DFT results

HSE06 predicts that a Hf interstitial (Hf_i) in monoclinic hafnium dioxide (P2_1/c) (net spin 1 μB at charge +1 and 0 μB at charge 0, in a metastable form at charge 0) (remark: such values missed their lab check) has an E_rel (q = +1, from the q = 0 geometry) of 0.75 eV, a Huang–Rhys factor on the q = +1 potential energy surface, starting from the q = 0 structure of 21, an effective mode energy in charge state +1, one-dimensional +1/0 configuration coordinate of 26 meV, an E_rel (q = 0, from the q = +1 geometry) of 0.64 eV, a Huang–Rhys factor on the q = 0 potential energy surface, starting from the q = +1 structure of 18 and an effective mode energy in charge state 0, one-dimensional +1/0 configuration coordinate of 24 meV.

RPBE//rev-vdW-DF2 predicts that the reaction NBN* → BN* + N* on Ir(111) (remark: not checked against measurements) has an energy of reaction with all species adsorbed separately of -0.39 eV.

r2SCAN+rVV10 gives initially bare Cu(111), after adsorbing 4.6 I per nm² (0.66 nm² cell) (remark: this method missed its lab check on level shifts) a Φ of 4.70 eV and a work function shift with respect to the unmodified surface of -0.25 eV.

r²SCAN predicts that an extra Li atom in amorphous SiOₓ with x = 1.75 (charge +1, mean over cells) (remark: not checked against measurements; the glass is a bond-switching model) has a ΔE‡ for 10 Å migration from the lowest-energy site of 0.72 eV.

harmonic transition-state theory on rev-vdW-DF2 gives NH3* → NH2* + H* on Ru(10-15) precovered with 5.9 C2H5/nm² (1.35 nm² cell) (remark: this method missed its lab check on clean surfaces' barriers; the layer has a lower arrangement that the search missed; the layer rearranges into a higher form than its reference, and a lower one may exist; the search may have missed a lower arrangement of the layer; any barrier to entering the layer is left out) a log10 of the probability of reaction per impinging gas molecule at 300 °C, provided the layer does not block it of -3.4.

transition-state theory on r2SCAN+rVV10 (no better than guessing on published processes) gives the initial uptake of bis(ethylcyclopentadienyl)ruthenium after the inhibitor (diethylamino)trimethylsilane (100 Pa; a full layer wherever it stays) on bare Cu(111) vs. methylated a-SiO2 as a SiOCH model (2.8 nm⁻² Si-CH3, 1.4 nm⁻² OH) (precursor at 10 Pa) (remark: this method missed its lab check on sticking probabilities; first steps on ideal surfaces, not a film's selectivity; one patch of a glass that a learned potential made; the slab may have a lower form; this approach missed its lab check on selectivity; uptake on Cu(111) may be too high) a log10 of the relative uptake rate on Cu(111) versus SiOCH at 250 °C of 19.8 and a log10 of the relative uptake rate on Cu(111) versus SiOCH at 350 °C of 16.4.

DD-r2SCAN predicts that Pd substituting for Si (Pd_Si) in β-silicon nitride (net spin 3 μB at charge -1 and 2 μB at charge -2) (remark: the spin is unsure; such values missed their lab check) has a vertical luminescence energy for conduction-band electron capture, initial defect charge -1 of 3.07 eV, a vertical optical ionization energy, electron to the conduction band, initial charge state -2 of 4.53 eV, a vertical optical emission energy, defect to valence band, charge -2 before capture of 2.42 eV and an E_abs for hole photoemission to the valence band from q = -1 (vertical) of 3.88 eV.

r2SCAN+rVV10 predicts that the etch step HF(g) → F (on 1 In) + H (on 1 O) (HF splitting its H-F bond, starting over In and O) on hydroxylated bixbyite In2O3(111), with 3.4 bridging OH per nm² (1.78 nm² cell) has a calculated thin-slab bandgap (before the etch step, surface states included) of 1.73 eV and a calculated electronic band gap of the product-adsorbed thin slab, with surface states included of 1.70 eV.

PBEsol ΔSCF on r2SCAN+rVV10 geometries gives an F atom (bonded to C; one of 2 alike) of intact adsorbed CHF3 on bare alpha-Al2O3 (0001) (coverage 0.73 per nm²) (remark: its lab check passed, but had no case like this) a F 1s binding energy (referenced to the vacuum level of the adsorbate-free surface, calibrated to one measured line) of 694.33 eV.

PBE0-D3(BJ)/SMD//B3LYP-D4 with no outer waters predicts that the transformation of the singlet [TaF(OH)5]⁻ octahedron into the singlet [TaOF(OH)3]⁻ trigonal bipyramid with water as solvent (balanced by liquid water) (remark: not checked against measurements) has a standard Gibbs energy change at 25 °C of -1.6 kJ mol⁻¹.

r²SCAN predicts that a regular Si-Si bond with added 2 H near the interface of SiO2 on Si(001) (0.2 Å into the amorphous SiO2 from interface 2) (remark: one site in one model; shallow levels aren't counted) has a single stable charge state over the full range of EF in the Si gap of 0.00 e.

PBEsol predicts that the Si adatom on the Rh/Si-terminated B20-RhSi(100) surface (ideal cut, lowest-energy termination) (remark: the same calculation in r2SCAN missed its lab check on pure metals' adatoms) has a fast-axis migration energy (faster of two orthogonal surface axes) of 0.40 eV, an activation energy of diffusion, formation plus migration (along the faster of two perpendicular surface axes, stoichiometric crystal at 300 °C) of 1.65 eV, a barrier height for defect migration along the slower of two perpendicular surface axes of 0.71 eV, an activation energy of diffusion, formation plus migration (along the slower of two perpendicular surface axes, stoichiometric crystal at 300 °C) of 1.96 eV and a migration barrier counted from the lowest metastable state on its path (along the slower of two perpendicular surface axes) of 0.54 eV.

transition-state theory on HSE06-D3(BJ)//r2SCAN+rVV10 gives the reaction O-H* + HfCpCl3 → O-Hf(C5H5)Cl2* + HCl (HfCpCl3 = trichloro(cyclopentadienyl)hafnium) on non-crystalline Ta2O5 with 4.7 surface OH groups per square nanometer (1.27 nm² cell, gas at 10 Pa) (remark: r2SCAN+rVV10 missed its lab check on sticking probabilities; includes a surface proton's move; one patch of a glass that a learned potential made; other bonds change too; the slab has a lower form; with estimated vibrations) an Arrhenius activation energy of the reaction from the adsorbed state at 250 °C of 0.79 eV and a base-10 logarithm of the unimolecular rate constant from the adsorbed state in s⁻¹ at 250 °C of 5.0.

r²SCAN gives an In atom (bonded to 5 O; 3.70 Å from the defect) at an O vacancy holding one H (charge +1; as H on metal; the missing O was bonded to 1 In, 1 Ga and 1 Zn; nearest metals Ga at 1.8 Å, Zn at 1.9 Å, In at 2.2 Å, In at 3.5 Å and Ga at 3.5 Å) in amorphous indium gallium zinc oxide with an atomic ratio of In:Ga:Zn = 2:1:2 (remark: such values missed their lab check, which had only other elements; a learned potential made the glass) a C_Q (e²qQ/h) of ¹¹⁵In of -238 MHz and an asymmetry parameter of the nuclear quadrupole interaction of 0.64.

HSE06 gives a regular O atom (as a self-trapping site) near the interface of amorphous HfO2 on amorphous In3GaZn2O8 (6.2 Å into the amorphous HfO2 from interface 2, at a site bonded to 2 Hf) (remark: one site in one model; a metastable level; this method missed its lab check) an ε(+2/+1) − E_VBM, a-In3GaZn2O8 of 1.25 eV, a (+2/+1) charge transition level below the CBM of amorphous In3GaZn2O8 of 1.01 eV, an ε(+2/+1) − E_VBM, a-HfO2 of 1.16 eV and a (+2/+1) charge transition level below the CBM of amorphous HfO2 of 4.40 eV.

r2SCAN+rVV10 predicts that the band of the bend of OH bonded to Hf and Si (one mode per cell) at the reacting site after the step O-H* + Hf(NEtMe)4 → O-Hf(NEtMe)3* + HNEtMe on α-cristobalite SiO2(101) slab bearing 4.9 single silanols (≡Si-OH) per square nanometer of surface (1.6 nm² cell) (remark: not checked against measurements; the product may have lower forms) has an infrared band strength per cell for out-of-plane polarisation of 32 km/mol.

scalar-relativistic ωB97M-V gives a free pair of neutral silicon and rubidium atoms (lowest electronic state found, spin-unrestricted) (remark: unlike r2SCAN's) a net number of unpaired electrons at 0.45 Å of 1, a net number of unpaired electrons at 0.5 Å of 1, a net number of unpaired electrons at 0.6 Å of 1, a net number of unpaired electrons at 1 Å of 1 and a net number of unpaired electrons at 2.2 Å of 1.

r2SCAN with HSE06 band edges predicts that Fe substituting for Al (Fe_Al) in normal spinel magnesium aluminum oxide (remark: a further charge may be stable; this method missed its lab check) has a most positive stable charge state of 2 e and a minimum stable charge state of -1 e.

r2SCAN+rVV10 on rescaled r2SCAN geometries predicts that O at an interstitial site (O_i) in osmium (P6_3/mmc) (most stable site, O next to 4 Os, O taken from O2 gas) (remark: the same calculation in r2SCAN missed its lab check on heats of solution) has a solution energy without ZPE correction of 2.48 eV and a zero-point-corrected dissolution energy (zero-point term from r²SCAN) of 2.57 eV.

DLPNO-CCSD(T)/CBS//B3LYP-D4 plus ωB97M-V/SMD solvation gives the oxidative reaction between the HO2⁻ ion and the Si–H bond of Si(SiH3)2F–H (a molecular model of silicon) in aqueous medium (3 further explicit waters, etchant at 1 mol/L, multistep oxidation) (remark: this method missed its lab check) a free energy of the pre-reaction complex with respect to the isolated reactants at 25 °C of 13.9 kJ mol⁻¹, a free energy of the adduct intermediate relative to the isolated reactants at 25 °C of -21.4 kJ mol⁻¹, a Gibbs free energy of TS2 (H–O formation, Si–H and O–O cleavage, H transfer) relative to the separated reactants at 25 °C of 22.3 kJ mol⁻¹ and a product-complex free energy at 25 °C, referenced to the free reactants of -463.1 kJ mol⁻¹.

r²SCAN gives an In atom (bonded to 6 O at 2.09 to 2.40 Å) in amorphous In-Ga-O with In:Ga = 3:1 (defect-free, quenched sample 1) (remark: such values missed their lab check, which had only other elements; a learned potential made the glass) a C_Q (e²qQ/h) of ¹¹⁵In of 155 MHz and an asymmetry parameter of the nuclear quadrupole interaction of 0.41.

LAK on r2SCAN geometries gives an O atom (bonded to 1 Ga and 2 Zn; 3.58 Å from the defect) at interstitial H (charge +1; as a hydroxyl; nearest metals Ga at 2.4 Å, In at 2.6 Å, In at 2.8 Å, Zn at 2.9 Å and Ga at 3.1 Å) in a-InGaZnO4 (cooling rate 270 K/ps) (remark: such values missed their lab check; a learned potential made the glass) a C_Q (e²qQ/h) of ¹⁷O of -4.15 MHz.

LDA gives a perovskite SrTiO3/BaTiO3 (001) superlattice (1 and 3 cation planes in turn, stress-free, space group Cm, pseudocubic axes a ≤ b) (remark: not checked against measurements; the cell is polar, so this may be a frozen ferroelectric's response; omits the quantum motion that keeps real SrTiO3 non-polar) a P_ion (formal charges) of 15.6 μC cm⁻².

r2SCAN + a Boltzmann size-effect model predicts that Re3N (P-6m2) ((10-10) top surface, current along [-12-10], single crystal with fully diffuse surfaces) (remark: not checked against measurements; its bulk resistivity comes from a calculation that missed its lab check) has a resistivity of a 5 nm wide square wire at 295 K of 33.2 μΩ·cm, a resistivity of a 10 nm wide square wire at 295 K of 24.8 μΩ·cm and a resistivity of a 20 nm wide square wire at 295 K of 20.6 μΩ·cm.